First-principles data

According to r²SCAN+rVV10, NaPb2InI6 in R3, No. 146 has a calculated band gap Eg of 1.9 eV.
At the r2SCAN level, HfZr5Si4 in P4/m shows a Hf 5d orbital occupancy per atom of 3.0, a centre of gravity of the occupied Hf 5d states with respect to the Fermi energy of -1.57 eV, a Zr 4d orbital occupancy per atom of 3.2, a centre of gravity of the occupied Zr 4d states with respect to the Fermi energy of -1.81 eV, a Si 3p orbital occupancy per atom of 3.0 and a centre of gravity of the occupied Si 3p states with respect to the Fermi energy of -2.98 eV.
According to r²SCAN+U, KNiAsO4 in R-3, No. 148 has a spacing between the uppermost valence band and the next one of like spin of 0.00 eV.
According to r2SCAN, CuAl2Se4 in I-42m, No. 121 has an average atomic basin volume of copper from Bader analysis of 15.0 Å^3, an average atomic basin volume of aluminum from Bader analysis of 6.3 Å^3 and an average atomic basin volume of selenium from Bader analysis of 34.0 Å^3.
According to r2SCAN, MgMn2FeC in P4/mmm, No. 123 has a maximum ρλ over the transport axes of 25.6 ×10⁻¹⁶ Ω m².
According to r2SCAN, TaZn2Ga in P4/mmm, No. 123 has an absorption cross section per unit volume of a small sphere in water from 400 to 700 nm of 11 μm²/μm³ and an absorption cross section per unit volume of a small sphere in water from 700 to 1350 nm of 8.2 μm²/μm³.
At the r2SCAN level, Y2O2(CN2) in P63/mmc shows an Y 4d orbital occupancy per atom of 1.2, an yttrium 4d band centre (filled states only, valence band top at zero) of -2.82 eV, a C 2p orbital occupancy per atom of 1.9, a carbon 2p band centre (filled states only, valence band top at zero) of -4.53 eV, an O 2p orbital occupancy per atom of 4.9 and an oxygen 2p band centre (filled states only, valence band top at zero) of -2.08 eV.
According to r2SCAN, ZrV6Ge6 in P6/mmm has a maximum ρλ over the transport axes of 32.5 ×10⁻¹⁶ Ω m².
According to r²SCAN+rVV10, Rb3Na2TlBi2 in P3m1, No. 156 has a formation enthalpy of -0.4 eV atom⁻¹.
At the HSE06 level, CsZnMnCl5 in C2/c, No. 15 shows a calculated band gap Eg of 4.9 eV.
At the r2SCAN level, TlAsS2O8 in R-3, No. 148 shows an effective mass of electrons of 2.80 m_0.
According to r2SCAN, FrLu3F10 in P3m1 has an electron DOS mass mde of 0.50 m_0, a Nc at 300 K of 8.9e+18 cm⁻³, a ΔE to next CB of 1.32 eV, a mh of 6.4 m_0, a valence-band density-of-states effective mass of 14 m_0 and an effective valence band density of states (300 K) of 1.3e+21 cm⁻³.
According to r²SCAN+rVV10, PbGa2Cl6 in C2/c, No. 15 has a formation enthalpy of -1.2 eV atom⁻¹.
At the r2SCAN level, Fe4IrGa in P4/mmm, No. 123 shows a real part ε1 of the complex permittivity for 633 nm light of -1.1 and an imaginary part of the dielectric function at 633 nm of 24.
At the r2SCAN level, Nd3WO6(BO3) in P6_3, No. 173 (remark: 4f levels left out) shows a calculated band gap Eg of 3.8 eV.
According to r2SCAN, SrZr5N7 in Cmcm has an unscreened free-electron (Drude) plasma energy of 2.37 eV, a smallest principal Drude plasma energy ħω_p of 0.42 eV, a lowest plasmon energy ħω_pl of 1.25 eV, a width Δ(ħω) of the transparency band above the plasmon of 0.14 eV, a total solar absorptance of an opaque surface of 67 % and a VLT (10 nm film) of 80 %.